Task: estimate the PBEsol result for Y/H co-substituted tetragonal HfO₂ of space group P42/nmc, with Y on 3.12% of cation sites and H on 1.56% of anion sites (stress-free, one quasi-random Hf31YO63H cell) (remark: not checked against measurements).
Answer: calculated band gap (counting any defect levels) 4.42 eV

Q: What does r²SCAN give for polar orthorhombic (Pca21) ZrO2 with uncompensated vacancies on 3.12% of the O sites ((111) film at -2% biaxial strain, Zr32O62 cell) (remark: not checked against measurements)?
A: The calculated band gap (counting any defect levels) is 1.65 eV.

Task: estimate the HSE06 on r2SCAN+rVV10 geometries result for polar orthorhombic (Pca21) ZrO2 with Lu on 6.25% of the cation sites and compensating vacancies on 1.56% of the O sites ((001) film at +2% biaxial strain, one quasi-random Zr30Lu2O63 cell, uniform polarization reversal through the tetragonal structure) (remark: the tetragonal structure is no minimum here, so the path may pass by others).
Answer: calculated band gap (at the transition state) 5.24 eV

Task: estimate the HSE06 on r2SCAN+rVV10 geometries result for AlN (wurtzite), Zn content 8.33% and Hf content 8.33% of cation sites ((0001) film at -3% biaxial strain, one quasi-random Al40Zn4Hf4N48 cell, uniform polarization reversal through the layered hexagonal structure).
Answer: calculated band gap (at the transition state) 3.40 eV

Task: estimate the HSE06 result for monoclinic (P21/c) Hf0.25Zr0.75O2 with Ti on 6.25% of the cation sites (stress-free, one quasi-random Zr23Hf7Ti2O64 cell) (remark: not checked against measurements).
Answer: calculated band gap (counting any defect levels) 4.73 eV

Task: estimate the HSE06 on r2SCAN+rVV10 geometries result for a 6-layer stack of BN in Ab Bc Ca Bc Ca Ab stacking (sites lettered from the bottom, anions in capitals) (remark: not checked against measurements).
Answer: calculated band gap 5.44 eV

Q: What does LDA give for polar orthorhombic (Pca21) HfO2 with Ba on 6.25% of the cation sites and compensating vacancies on 3.12% of the O sites (clamped to the polar phase's (111) plane at -2% biaxial strain, in its own lowest orientation, one quasi-random Hf30Ba2O62 cell) (remark: not checked against measurements)?
A: The calculated band gap (counting any defect levels) is 3.76 eV.

Q: What does HSE06 on r2SCAN+rVV10 geometries give for zinc blende GaN with Mg on 4.17% of the cation sites and Ta on 2.08% of the cation sites (stress-free, one quasi-random Ga45Mg2TaN48 cell) (remark: this method missed its lab check)?
A: The calculated band gap (counting any defect levels) is 2.74 eV.

Task: estimate the LDA result for SnSSe on SnSe₂ with the S plane at the interface (S-Sn-Se upward), AbC AbC stacking (sites lettered from the bottom, anions in capitals, strained to a common lattice) (remark: not checked against measurements).
Answer: calculated band gap 0.52 eV

Task: estimate the HSE06 on r2SCAN+rVV10 geometries result for antipolar orthorhombic (Pbca) HfO2 with N on 3.12% of the anion sites and compensating vacancies on 1.56% of the O sites (clamped to the polar phase's (111) plane at 0% biaxial strain, in its own lowest orientation, Hf32O61N2 cell) (remark: not checked against measurements).
Answer: calculated band gap (counting any defect levels) 4.74 eV

Task: estimate the HSE06 on r2SCAN+rVV10 geometries result for N,H-codoped monoclinic ZrO₂ (P21/c) with N on 1.56% and H on 1.56% of anion sites (stress-free, Zr32O62NH cell) (remark: not checked against measurements).
Answer: calculated band gap (counting any defect levels) 4.90 eV

Task: estimate the HSE06 on r2SCAN+rVV10 geometries result for AlN (wurtzite), Be content 16.7% and Sn content 16.7% of cation sites (stress-free, one quasi-random Al32Be8Sn8N48 cell, uniform polarization reversal through the layered hexagonal structure).
Answer: calculated band gap (at the transition state) 2.19 eV